crystal; symmetry; case; functional; remark; result
W3NbSe6Te2; #6; neutral interstitial lithium atom, 24-atom cell; rVV10; doubtful: the cells may differ in a second way, such as a distortion that only some of them made, so their differences needn't come from the stated change; D(E) averaged from about 0.4 eV below to about 0.4 eV above EF 0.230 states/eV per atom
Hf2Pt3Se5Te5; P1; neutral Li interstitial, 30-atom cell, from the pure elements; r2SCAN+D3(BJ); -; formation enthalpy -1.20 eV